DFT results

transition-state theory on r2SCAN+rVV10 predicts that the reaction [C2H5O]* + HfI4 → I* + [C2H5O]HfI3 at a full inhibitor layer of ethanol (bound by EtOH → C2H5O* + ½ H2; 5.7 per nm²) on bare ruthenium(0001) (cell footprint 1.57 nm², gas pressure set to 10 Pa) (remark: not checked against measurements; a lower path may exist; from a constrained structure, not a true saddle; the separated products may be too high; the top may be a constrained point on the way into the layer; with estimated vibrations) has a base-10 logarithm of the per-site net rate in s⁻¹ at 150 °C, assuming no competing reactions of -7.8, a base-10 logarithm of the per-site net rate in s⁻¹ at 250 °C, assuming no competing reactions of -6.6 and a base-10 logarithm of the per-site net rate in s⁻¹ at 350 °C, assuming no competing reactions of -5.7.
transition-state theory on rev-vdW-DF2//r2SCAN+rVV10 predicts that the reaction OH* + PhPO3H2 → C6H6O3P* + H2O (PhPO3H2 = phenylphosphonic acid) on amorphous SiO2 with 4.1 OH per nm² (1.45 nm² cell, gas at 10 Pa) (remark: this method missed its lab check on sticking probabilities; one patch of a glass that a learned potential made; the slab has a lower form) has a base-10 logarithm of the per-site net rate in s⁻¹ at 150 °C, assuming no competing reactions of 3.3, a base-10 logarithm of the per-site net rate in s⁻¹ at 250 °C, assuming no competing reactions of 3.7, a base-10 logarithm of the per-site net rate in s⁻¹ at 350 °C, assuming no competing reactions of 2.7 and a base-10 logarithm of the per-site net rate in s⁻¹ at 450 °C, assuming no competing reactions of 1.9.
transition-state theory on rev-vdW-DF2//r2SCAN+rVV10 gives the reaction CoCp(CO)2 → CoC7H5O2* (in which the surface's Si-N bond parts; CoCp(CO)2 = dicarbonyl(cyclopentadienyl)cobalt) on a-Si3N4 with 4.3 NH2/nm² and 4.3 NH/nm² (cell footprint 1.16 nm², gas pressure set to 10 Pa) (remark: this method missed its lab check on sticking probabilities; its edge-sharing tetrahedra may be unusually reactive; one patch of a glass that a learned potential made; the product can fall back, so it assumes a further step that takes 1 s; the slab has a lower form; with estimated vibrations) a base-10 logarithm of the per-site net rate in s⁻¹ at 150 °C, assuming no competing reactions of -12.4, a base-10 logarithm of the per-site net rate in s⁻¹ at 250 °C, assuming no competing reactions of -10.5, a base-10 logarithm of the per-site net rate in s⁻¹ at 350 °C, assuming no competing reactions of -10.5 and a base-10 logarithm of the per-site net rate in s⁻¹ at 450 °C, assuming no competing reactions of -11.2.
transition-state theory on rev-vdW-DF2//r2SCAN+rVV10 predicts that the reaction Hf(NEtMe)4 → C12H31HfN4* + H* (by C-H scission; Hf(NEtMe)4 = tetrakis(ethylmethylamido)hafnium) at a full inhibitor layer of (dimethylamino)trimethylsilane (bound by SiMe3(NMe2) → SiC5H14N* + ½ H2; 2.0 per nm²), less one molecule per cell, on bare tungsten(110) (cell footprint 1.48 nm², gas pressure set to 10 Pa) (remark: not checked against measurements; with estimated vibrations) has a base-10 logarithm of the per-site net rate in s⁻¹ at 150 °C, assuming no competing reactions of 4.1, a base-10 logarithm of the per-site net rate in s⁻¹ at 250 °C, assuming no competing reactions of 4.0 and a base-10 logarithm of the per-site net rate in s⁻¹ at 350 °C, assuming no competing reactions of 3.5.
transition-state theory on ωB97M-V//r2SCAN+rVV10 predicts that the reaction SiMe2(tBu)(NMe2) → SiMe2(tBu)* + NMe2* (SiMe2(tBu)(NMe2) = (tert-butyl)(dimethylamino)dimethylsilane) on amorphous Al2O3 with 7.2 OH per nm² (1.11 nm² cell, gas at 10 Pa) (remark: r2SCAN+rVV10 missed its lab check on sticking probabilities; a lower path may exist; one patch of a glass that a learned potential made; other bonds change too; the slab has a lower form; with estimated vibrations) has a base-10 logarithm of the per-site net rate in s⁻¹ at 150 °C, assuming no competing reactions of -16.9, a base-10 logarithm of the per-site net rate in s⁻¹ at 250 °C, assuming no competing reactions of -14.4, a base-10 logarithm of the per-site net rate in s⁻¹ at 350 °C, assuming no competing reactions of -12.7 and a base-10 logarithm of the per-site net rate in s⁻¹ at 450 °C, assuming no competing reactions of -11.5.
transition-state theory on optB88-vdW//r2SCAN+rVV10 predicts that the reaction O-[C3H9Si]* + HfCp(NMe2)3 → O-Hf(C5H5)(NMe2)2* + [C3H9Si]NMe2 (HfCp(NMe2)3 = (cyclopentadienyl)tris(dimethylamido)hafnium) at a full inhibitor layer of (dimethylamino)trimethylsilane (bound by SiMe3(NMe2) + H* → SiC3H9* + C2H7N; 2.5 per nm²) on a-HfO2 with an OH site density of 6.7 sites/nm² (cell footprint 1.19 nm², gas pressure set to 10 Pa) (remark: not checked against measurements; a higher saddle may lie on the way; from a constrained structure, not a true saddle; one patch of a glass that a learned potential made; other bonds change too; the separated products may be too high; the true top may be higher; with estimated vibrations) has a base-10 logarithm of the per-site net rate in s⁻¹ at 150 °C, assuming no competing reactions of -26.2, a base-10 logarithm of the per-site net rate in s⁻¹ at 250 °C, assuming no competing reactions of -22.6 and a base-10 logarithm of the per-site net rate in s⁻¹ at 350 °C, assuming no competing reactions of -20.1.
transition-state theory on optB88-vdW//r2SCAN+rVV10 predicts that the reaction Ru(EtCp)2 → Ru(EtCp)* + EtCp* (Ru(EtCp)2 = bis(ethylcyclopentadienyl)ruthenium) at a full inhibitor layer of benzenethiol (bound by PhSH → C6H5S* + ½ H2; 5.4 per nm²) on bare Cu(111) (1.48 nm² cell, gas at 10 Pa) (remark: not checked against measurements; a surface atom is drawn up, over an unknown barrier; from a constrained structure, not a true saddle; the final products' energy is unknown; with estimated vibrations) has a base-10 logarithm of the per-site net rate in s⁻¹ at 150 °C, assuming no competing reactions of -32.6, a base-10 logarithm of the per-site net rate in s⁻¹ at 250 °C, assuming no competing reactions of -26.5 and a base-10 logarithm of the per-site net rate in s⁻¹ at 350 °C, assuming no competing reactions of -22.3.
transition-state theory on r2SCAN+rVV10 gives the reaction Hhfac → hfac* + H* (by O-H scission, with the H going to the surface's N; Hhfac = hexafluoroacetylacetone (enol)) on clean TiN (100) facet (cell footprint 1.16 nm², gas pressure set to 10 Pa) (remark: this method missed its lab check on sticking probabilities; the product can fall back, so it assumes a further step that takes 1 s) a base-10 logarithm of the per-site net rate in s⁻¹ at 150 °C, assuming no competing reactions of -4.8, a base-10 logarithm of the per-site net rate in s⁻¹ at 250 °C, assuming no competing reactions of -4.0, a base-10 logarithm of the per-site net rate in s⁻¹ at 350 °C, assuming no competing reactions of -3.5 and a base-10 logarithm of the per-site net rate in s⁻¹ at 450 °C, assuming no competing reactions of -3.2.